Simulation summary

| Compound | Symmetry | Functional | Volume [Å3/atom] |
|---|---|---|---|
| ordered In0.2Al0.8N | P21, No. 4 | HSE06 hybrid DFT | 11.2 |
| Al2CuAgS4 | Pc, No. 7 | r2SCAN meta-GGA | 19.8 |